Crystal & Space group & Case & Method & Surface energy σ [J/m²] \\
\hline
orthorhombic Hf$_3$Ti$_2$In (010) surface & #65 & 19.8-Å-thick slab & GGA-PBEsol & 2.2 \\
tetragonal Co$_2$NiAl$_3$ (101) surface & #123 & 10.7-Å-thick slab & r²SCAN & 2.8 \\